The La-C pair (La_{Hf}–C_{O}) in polar orthorhombic hafnium oxide in Pca21 (charge 0, spin 1/2, on the O site with 4 Hf at a mean 2.18 Å, about C1 symmetry, nucleus: Hf with 6 O at 1.99 to 2.30 Å and 1 C at 2.17 Å, 2.17 Å from the atom with the most spin) was studied in HSE06 hybrid DFT (remark: the electron may be partly the host's own; the isotropic part lacks core polarization), where its principal ¹⁷⁷Hf hyperfine value (smallest in size) equals 2.62 MHz, its principal ¹⁷⁷Hf hyperfine value (middle in size) equals 3.91 MHz and its principal ¹⁷⁷Hf hyperfine value (largest in size) equals 10.6 MHz.